Computed values

compound & system & theory & remark & result \\
\hline
α-cristobalite SiO2(101) with 4.9 single silanols per nm² & band of the bend of CH bonded to two C and Hf (mixed with the C-C stretch of CH bonded to two C and Hf; the highest in wavenumber of 6 such; 4 modes per cell) at the reacting site after the step O-H* + HfCp2Cl2 → O-Hf(C5H5)2Cl* + HCl, 1.6 nm² cell & r2SCAN+rVV10 & such values missed their lab check in r2SCAN+rVV10; the product may have lower forms & harmonic wavenumber of the band's lowest mode 1461 cm-1; harmonic wavenumber of the band's highest mode 1477 cm-1 \\
H/Si(100)-(2×1) at 1 ML coverage (one H on each dimerized Si) & band of the C-H stretch of CH bonded to two C and Ru (4 modes per cell) at the reacting site after the step Si-H* + Ru(EtCp)(dmpd) → Si-Ru(EtCp)* + Hdmpd (dmpd = 2,4-dimethylpentadienyl), 1.2 nm² cell & r2SCAN+rVV10 & the product may have lower forms & harmonic wavenumber of the band's lowest mode 3199 cm-1; harmonic wavenumber of the band's highest mode 3227 cm-1 \\
bare Ir(111) & band of the in-plane vibration of H bonded to three Ir (the highest in wavenumber of 3 such; 2 modes per cell) at the reacting site after the step SiH3* → SiH2* + H* (earlier: SiH4 dissociates at its bond to H), 1.0 nm² cell & r2SCAN+rVV10 & such values missed their lab check in r2SCAN+rVV10; one H had left the Si atom beforehand, which the equation doesn't show; the product may have lower forms & harmonic wavenumber of the band's lowest mode 622 cm-1; harmonic wavenumber of the band's highest mode 635 cm-1 \\
OH/H-terminated AlN(10-10) (one OH on each surface Al, one H on each surface N) & band of the antisymmetric Al-N stretch of NH bonded to three Al (9 modes per cell), 0.9 nm² cell & r2SCAN+rVV10 & - & harmonic wavenumber of the band's lowest mode 649 cm-1; harmonic wavenumber of the band's highest mode 687 cm-1 \\
hexagonal La2O3(0001) hydroxylated to 10.0 OH groups per nm² & band of the antisymmetric La-O stretch of OH bonded to three La (mixed with the bend of OH bonded to three La; 4 modes per cell), 1.2 nm² cell & r2SCAN+rVV10 & such values missed their lab check in r2SCAN+rVV10; one of several forms of this termination; less sure, as it couples to atoms that were held & harmonic wavenumber of the band's lowest mode 360 cm-1; harmonic wavenumber of the band's highest mode 397 cm-1; harmonic wavenumber (as seen by a field normal to the surface) 366 cm-1; harmonic wavenumber (as seen by a field parallel to the surface) 386 cm-1 \\
H-terminated Si0.5Ge0.5(100)-(2×1) (one H per dimer atom) & band of the C-C stretch of CH3 bonded to C (mixed with the N-C stretch of CH2 bonded to C and N; the lower in wavenumber of 2 such; 2 modes per cell) at the reacting site after the step Si-H* + Hf(NEtMe)4 → Si-Hf(NEtMe)3* + HNEtMe, 1.2 nm² cell & r2SCAN+rVV10 & one random arrangement of the alloy; the product may have lower forms & harmonic wavenumber of the band's lowest mode 900 cm-1; harmonic wavenumber of the band's highest mode 905 cm-1 \\
bare Rh(111) & band of the bend of CH bonded to two C and Ru (mixed with the C-C stretch of CH bonded to two C and Ru; the 4th highest in wavenumber of 6 such; 2 modes per cell) at the reacting site after the step RuCp2 → Ru(C5H5)* + C5H5*, 1.0 nm² cell & r2SCAN+rVV10 & such values missed their lab check in r2SCAN+rVV10; the product may have lower forms & harmonic wavenumber of the band's lowest mode 1010 cm-1; harmonic wavenumber of the band's highest mode 1015 cm-1 \\
Mo(110) (clean) & band of the antisymmetric deformation of CH3 bonded to Si (2 modes per cell) at the reacting site before the step F* + SiMe3* → SiMe3F (earlier: SiMe3F dissociates at its bond to F), 1.1 nm² cell & r2SCAN+rVV10 & such values missed their lab check in r2SCAN+rVV10 & harmonic wavenumber of the band's lowest mode 1427 cm-1; harmonic wavenumber of the band's highest mode 1441 cm-1 \\